First-principles data

r2SCAN+U gives Ru2FeO6 (P4_2/mnm) a stiffness matrix element C11 of 276 GPa, a stiffness matrix element C12 of 206 GPa, a stiffness matrix element C13 of 181 GPa, a stiffness matrix element C33 of 420 GPa, a stiffness matrix element C44 of 118 GPa and a stiffness matrix element C66 of 207 GPa.

r2SCAN+rVV10 gives Sn2InCoTe (P4/mmm) an absorptive part of the interband relative permittivity at 3 eV of 25 and an absorptive part of the interband relative permittivity at 5 eV of 5.9.